Computed values

Compound; Space group; Functional; Result; experimental value
MnPSe4; I-4, No. 82; r2SCAN meta-GGA; magnetization M 0.67 μ_B/atom; -
PaO2F; P2_1/c, No. 14; r²SCAN+rVV10; volume per atom 13.4 Å^3/atom; -
Al5Cu3Y4; C2/m, No. 12; r2SCAN meta-GGA; "shear modulus G 54 GPa; modulus of elasticity 134 GPa"; -
NbI5; P-1; HSE06 hybrid DFT; computed E_g (direct) 1.50 eV; -
AlVTi2; Fm-3m, No. 225; GGA-PBE; ΔE_f -0.17 eV atom⁻¹; -
NiKBrCl2; P4/mmm, No. 123; r²SCAN+rVV10; volume per atom 23.1 Å^3/atom; -
SnTh3N; Pm-3m, No. 221; r2SCAN meta-GGA; volume per atom 24.9 Å^3/atom; -
Ra2NiRhO6; Fm-3m; r²SCAN+U; volume per atom 13.5 Å^3/atom; -
MnTc3V2; P-3m1, No. 164; r2SCAN meta-GGA; volume per atom 13.6 Å^3/atom; -
NbTi2Mg2N5; Pnma, No. 62; r2SCAN meta-GGA; magnetization M 0.00 μ_B/atom; -
YbIBr; I4/m, No. 87; r²SCAN+rVV10; computed E_g (direct) 1.02 eV; -
SeOBr2; P2_1, No. 4; r²SCAN+D4; "crystal density 3.71 g cm⁻³; decomposition energy (negative if stable) 29 meV atom⁻¹"; density 3.5 g/cm³ (monoclinic)
VS; Cmcm, No. 63; r2SCAN meta-GGA; "crystal density 4.38 g cm⁻³; atomisation energy per atom 5.13 eV atom⁻¹"; VS (phase not stated): density 4.89 g/cm³
Ti2HfN3Cl3; Aea2, No. 41; r²SCAN+rVV10; ΔE_f -1.96 eV atom⁻¹; -
FeRbF5; Immm, No. 71; r²SCAN+U; volume per atom 15.2 Å^3/atom; -
SnCs4Cl6; P4/nmm, No. 129; r²SCAN+rVV10; volume per atom 34.6 Å^3/atom; -
Li2NiSn2; I41/amd; r2SCAN meta-GGA; "crystal density 5.73 g cm⁻³; decomposition energy (negative if stable) -3 meV atom⁻¹; atomisation energy per atom 3.20 eV atom⁻¹; density of states at the Fermi energy 0.38 per eV per atom"; -
CrGe; Pnma, No. 62; r2SCAN meta-GGA; magnetization M 0.00 μ_B/atom; -
Li2BeH4; I-42d; r2SCAN meta-GGA; magnetization M 0.00 μ_B/atom; -
SnGaIn4Mg2; P4/mmm, No. 123; GGA-PBE; volume per atom 24.6 Å^3/atom; -
Mn2BaO5; R-3m, No. 166; r²SCAN+U; "largest atomic magnetic moment 2.69 μB; magnetization 0.34 T; energy advantage of parallel spin alignment over the best alternative arrangement -59 meV per magnetic atom"; -
NiWO4; I41md; r²SCAN+U; crystal density 7.82 g cm⁻³; -
LiGeN; R-3m; r²SCAN+rVV10; "shear modulus G 19 GPa; modulus of elasticity 50 GPa"; -
Hf2Br3Cl3; P-62m; r²SCAN+rVV10; "crystal density 5.16 g cm⁻³; decomposition energy (negative if stable) 21 meV atom⁻¹; density of states at the Fermi energy 0.25 per eV per atom"; -